First-principles data

rhombohedral ZnSiO3 (R32), uniaxially strained by +3% along [11-20] / DFT-PBEsol / cell parameter a: 4.894 Å / unit cell dimension c: 12.74 Å / theoretical density: 5.219 g/cm^3 / mean distance to the closest neighbouring atom: 1.830 Å / shortest O–X distance (X in the first shell): 1.761 Å / longest O–neighbour distance in the first coordination sphere: 1.964 Å; vs lab value: unstrained ZnSiO3 (amorphous): density 3.86 g/cm³ (glass)
trigonal Ga5AlN4P2 (P3m1), under biaxial strain of -4.5% in the (0001) plane / DFT-PBE / cell parameter a: 3.260 Å / unit cell dimension c: 17.49 Å / theoretical density: 5.092 g/cm^3 / mean distance to the closest neighbouring atom: 2.015 Å / shortest Ga–X distance (X in the first shell): 1.964 Å / longest Ga–neighbour distance in the first coordination sphere: 2.224 Å